Simulation summary

Calculations on C15 TaV2 (Fd-3m, #227) with hybrid DFT (HSE06) yield a near-Fermi-level density of states (DOS, window half-width ≈ 0.4 eV) of 1.171 states/eV per atom. Calculations on Si_{Al} (10-fold site) in NiAl2 (I4/mmm, #139) (on 1 of 20 sublattice sites) with hybrid DFT (HSE06) yield a substitutional energy of -0.04 eV. Calculations on Fe2Pd6CuAg (Cm) with PET-OMat-S (machine-learned potential) yield a Hill shear modulus of 39.27 GPa, an E_VRH of 107.8 GPa, a maximum zone-centre phonon frequency ω_max of the modelled cell of 231.0 cm-1, a Poisson's ratio (Voigt–Reuss–Hill average) of 0.373, a polycrystalline longitudinal elastic wave velocity vl of 4.312 km s⁻¹ and a transverse sound velocity vt of the polycrystalline aggregate of 1.941 km s⁻¹. With hybrid DFT (HSE06), we obtain for V_{N}^0 (site 1 of 5) in ordered Ga0.4Al0.6N (R3m, #160) (40-atom simulation cell) a calculated energy of the lowest unoccupied state relative to the highest occupied state of 0.000 eV. With BEEF-vdW, we obtain for the (110) surface of ScFeIrRh (F-43m, #216) (slab thickness = 6.5 Å) a WF of 4.45 eV. With DFT (LDA), we obtain for Pd3In (Pm-3m, #221) a near-Fermi-level density of states (DOS, window half-width ≈ 0.4 eV) of 0.738 states/eV per atom. Calculations on Hf2Zr2TaSe10 (P-3m1) with r2SCAN+SOC yield a near-Fermi-level density of states (DOS, window half-width ≈ 0.4 eV) of 0.213 states/eV per atom. Calculations on the (100) surface of TaRh2Al (I4/mmm, #139) (slab thickness = 10.1 Å) with DFT (r2SCAN) yield a surface energy of 2.50 J/m².